Within DD-PBE0 on HSE06 geometries, a hydrogen–magnesium defect pair (H_i–Mg_C) in cubic diamond (carbon) (charge +1, spin 1, about C3v symmetry, nucleus: C with 3 C at 1.47 to 1.53 Å and 1 Mg at 1.83 Å, with the most spin, mean of 3 alike) is found to have an isotropic ¹³C hyperfine coupling constant of 24.9 MHz, an axial component b of the carbon-13 hyperfine tensor (A∥ = a + 2b) of 24.3 MHz and a spin-up minus spin-down electron count in the atom's Voronoi cell of 0.389 electrons.